rev-vdW-DF2 predicts that MoSSe [P-3m1, trigonal] has a shear modulus (Hill average) of 35.19 GPa, a Young's modulus (Hill average) of 86.43 GPa, an elastic constant C11 of 193.8 GPa, an elastic constant C12 of 48.02 GPa and an elastic constant C13 of 11.86 GPa.